Computed values

clean Cu(111), surface Cu atom (bonded to H and 9 Cu, and to Si of the adsorbate; 0.1 Å above the adsorbate-free surface's top heavy atom) beside reacted SiH3Cl (split into ClH2Si (on Cu) and H (on Cu)), 1.14 nm⁻² coverage
functional: r²SCAN on r²SCAN+rVV10 geometries
remark: other products may be lower
Bader charge on Cu in the ground state: 0.04 e
q_Bader(Cu) with the core hole (hole charge included): 0.55 e